Compound & Symmetry & Functional & Conduction-band effective mass [m_0] \\
\hline
tetragonal lithium copper hydride LiCuH$_2$ & I$\bar{4}$2d & GGA-PBE & 0.62 \\